Simulation summary

Within HSE06 hybrid DFT, tetragonal Ge4 Mn1 S5 (I4) (on the lattice of MnGe4Se5) is found to have a magnetization M of 0.50 μ_B/atom. tetragonal Al4 Co2 Fe1 (I4/mmm) was studied in MACE-MPA-0 (machine-learned potential) (remark: without LO-TO splitting), where its maximum zone-center phonon frequency (no LO-TO splitting) equals 385 1/cm. 3R-NbS2 (R3m) was studied in r2SCAN+D3(BJ), where its power reflection coefficient at 589 nm equals 25.64 %, its n(589 nm) equals 3.022, its k (589 nm) equals 0.285, its n(193 nm) equals 1.974 and its k (193 nm) equals 2.160. Within r2SCAN meta-GGA, hexagonal In1 Pb1 Sb1 (P63mc) (+3% biaxial strain in the (0001) plane, other dimensions held) (remark: doubtful) is found to have a near-Fermi-level density of states (DOS, window half-width ≈ 0.2 eV) of 0.330 states/eV per atom. Within HSE06+D3(BJ), monoclinic S10 Sn3 V2 (C2/m) (on the lattice of V2Sn3Se10) is found to have a computed minimum vertical band gap of 0.630 eV. Within r2SCAN+D3(BJ), tetragonal vanadyl arsenate (P4/nmm) is found to have a computed VBM–CBM gap of 2.00 eV. Within OFR2, orthorhombic Ag1 Cu2 Mn1 Se4 (Ama2) is found to have a near-Fermi-level density of states (DOS, window half-width ≈ 0.4 eV) of 0.707 states/eV per atom, a spin polarization around the Fermi energy of 25.11 % and a maximum site-projected spin moment of 3.513 μ_B. monoclinic Au3 Ga1 Mn1 (P21/m) was studied in HISS, where its magnetization M equals 0.92 μ_B/atom.